Q: What does rev-vdW-DF2 give for the reaction Rh(C2H4)(Cp)* → Rh(C2H4)* + (Cp)* on Rh(100) (remark: the barrier may be far too high, as the path may not begin at the reactant's lowest pose)?
A: The Rh-C bond length in the transition state (breaking bond) is 3.06 Å, the absolute value of the transition-state imaginary frequency, frozen slab is 91 cm-1, the net adsorbate charge at the transition state from Bader analysis is -0.22 e and the ZPE correction to the forward barrier is 0.04 eV.

Q: What does rev-vdW-DF2 give for the reaction Rh(CH2CHCH2)* → Rh* + CH2CHCH2* on Al/Rh-terminated RhAl(110) precovered with 3.0 Cl per nm² (1.01 nm² cell) (remark: DFT didn't follow the whole path)?
A: The Rh-C bond length in the transition state (breaking bond) is 2.34 Å, the absolute value of the transition-state imaginary frequency, frozen slab is 119 cm-1, the net adsorbate charge at the transition state from Bader analysis is -1.06 e and the ZPE correction to the forward barrier is -0.09 eV.

Q: What does rev-vdW-DF2 give for the reaction Rh(CH2CHCH2)(CO)2* → Rh(CH2CHCH2)(CO)* + CO* on Si-terminated MnP-type RhSi(011) (axes b < a < c) precovered with 7.6 I per nm² (1.58 nm² cell)?
A: The Rh-C bond length in the transition state (breaking bond) is 2.80 Å, the absolute value of the transition-state imaginary frequency, frozen slab is 73 cm-1, the net adsorbate charge at the transition state from Bader analysis is 0.00 e and the ZPE correction to the forward barrier is -0.05 eV.